r2SCAN+rVV10 predicts that monoclinic AgAuSbTe₃ (P2₁/m, #11) has a DOS at the Fermi level of 0.38 per eV per atom.

r2SCAN predicts that rhombohedral Sc₄MgRhGa₂ (R-3m, #166) has a DOS at the Fermi level of 0.47 per eV per atom.

r2SCAN+rVV10 gives tetragonal Pd₅BiSe₂ (I4/mmm, #139) a DOS at the Fermi level of 0.48 per eV per atom.

r2SCAN gives Y4AgZnAl2 (R-3m) a DOS at the Fermi level of 0.72 per eV per atom.